PBEsol run on ordered In0.5Ga0.5Te0.25S0.75 (Fmm2) (remark: doubtful: the cell and its end members may not have kept one structure) finished: mixing enthalpy with respect to I4/mcm InGaTe2 and I4/mcm InGaS2 = 24.47 meV atom⁻¹